Simulation summary

Formula; Space group; System; Functional; Remark; Result
rhombohedral Re2Ba6ON6; R-3; -; DFT (r2SCAN); without LO-TO splitting; highest phonon wavenumber at q = 0 (without LO–TO splitting) 909 cm-1
KSi; I41/acd; -; DFT (r2SCAN); -; "average on-site force constant of K 26 N/m; average on-site force constant of Si 122 N/m"
Td-WTe2; -; -; r2SCAN+rVV10; without LO-TO splitting; highest phonon wavenumber at q = 0 (without LO–TO splitting) 240 cm-1
rhombohedral ordered Ba0.5Sr0.5O; R-3m; -; DFT (r2SCAN); -; "elastic compliance sum S11 + S12 at 0 K 6.67 1/TPa; compliance coefficient S13 (0 K) -2.45 1/TPa; compliance coefficient S33 (0 K) 8.75 1/TPa"
orthorhombic ordered CaSe0.8S0.2; Immm; temp. 300 K; r2SCAN+rVV10; -; "phonon thermal conductivity 11 W m⁻¹ K⁻¹; monoisotopic lattice thermal conductivity 12 W m⁻¹ K⁻¹; lattice contribution to the thermal conductivity with 100 nm grains 6.2 W m⁻¹ K⁻¹; lattice thermal diffusivity αL 7.3 mm²/s; CV/V 1.56 MJ/(m³ K); anharmonic phonon line width in % of frequency (heat-capacity-weighted average) 0.81"
monoclinic IrLiNa2O4; P2/m; temp. 600 K; DFT (r2SCAN); -; "lattice thermal conductivity κL in the a direction 2.0 W m⁻¹ K⁻¹; lattice thermal conductivity along the b axis 6.0 W m⁻¹ K⁻¹; κL,c 2.3 W m⁻¹ K⁻¹"
monoclinic Al2SrSi2O8; C2/c; -; DFT (r2SCAN); -; "vibrational contribution to the free energy at 50 K 91 meV atom⁻¹; vibrational contribution to the free energy at 100 K 89 meV atom⁻¹; vibrational contribution to the free energy at 200 K 81 meV atom⁻¹; vibrational contribution to the free energy at 298 K 67 meV atom⁻¹; vibrational contribution to the free energy at 600 K -7 meV atom⁻¹; vibrational contribution to the free energy at 1000 K -157 meV atom⁻¹"
monoclinic ordered TiGe0.25Si0.75; P21/m; -; DFT (r2SCAN); -; "TCR at 300 K 0.41 % per K; ρ(77 K) 2.1 μΩ-cm; 300 K resistivity of a 8 nm line along the most conductive of the three axes 61 μΩ-cm; current-weighted carrier mean free path ℓ (300 K) 15 nm; Drude momentum relaxation time at 300 K 38 fs; Wiedemann–Franz estimate of κe at T = 300 K 29 W m⁻¹ K⁻¹"
orthorhombic InBa4SbO8; Cmmm; -; DFT (r2SCAN); -; "square root of the a-axis mean-square displacement of Ba at 298 K 0.088 angstrom; RMS atomic displacement (Ba, b axis, 298 K) 0.073 angstrom; 298 K rms displacement ⟨u_c²⟩^(1/2) of barium atoms 0.089 angstrom; square root of the a-axis mean-square displacement of In at 298 K 0.062 angstrom; RMS atomic displacement (In, b axis, 298 K) 0.065 angstrom; 298 K rms displacement ⟨u_c²⟩^(1/2) of indium atoms 0.062 angstrom"
triclinic SnCdGeAsP; P1; -; hybrid DFT (HSE06); -; "electronic part of the relative permittivity (εel) 16.3; refractive index (RI) 4.04; n_max − n_min 0.370; reflectivity below the band gap 0.364; electronic contribution to the polarizability 24.1 Å³ per formula unit"
orthorhombic AlInP2S8; P222; -; r2SCAN and r2SCAN+rVV10; -; "largest component of the Pockels tensor 2.62 pm/V; maximum electro-optic figure of merit n³r 19.9 pm/V; largest n³r divided by the dielectric constant along the field 3.51 pm/V"
trigonal In2Y2SeS3; P3m1; -; r2SCAN+rVV10 and r2SCAN; -; "second-order elastic constant C11 80.5 GPa; second-order elastic constant C12 27.7 GPa; second-order elastic constant C13 26.8 GPa; second-order elastic constant C33 87.7 GPa; second-order elastic constant C44 22.5 GPa; second-order elastic constant C14 -0.8 GPa"